Simulation summary

When Cd1 Hg1 Se2 (P3m1, No. 156) is calculated with GGA-PBEsol, the wavenumber of the lowest-lying optical phonon at the Brillouin zone centre (negative if imaginary) is 25.74 1/cm.
We ran GGA-PBEsol on B2 N1 P1 (R3m, No. 160) (-0.8% equibiaxial strain in (11-20)) and found that its cell length a is 2.878 Å, its unit-cell edge length c is 14.30 Å, its ρ_calc is 3.216 g/cm³, its mean nearest-neighbour distance is 1.671 Å, its shortest center-to-vertex distance in the P coordination polyhedron is 1.837 Å and its d_max from P to its first coordination shell is 1.943 Å.
We ran MACE-MPA-0 (machine-learned potential) on Ni2 Pd1 Si3 (P4mm, No. 99) and found that its isotropic shear modulus μ (Hill approximation) is 55.23 GPa, its Young's modulus (Voigt–Reuss–Hill average) is 148.1 GPa, its elastic modulus C11 is 175.6 GPa, its elastic modulus C12 is 144.5 GPa, its elastic modulus C13 is 114.7 GPa and its elastic modulus C33 is 329.2 GPa.
When C4 Nb1 Ta3 (Cmmm, No. 65) (-2% axial strain in the [010] direction) is calculated with rev-vdW-DF2, the cell volume per atom is 10.9 A^3/atom.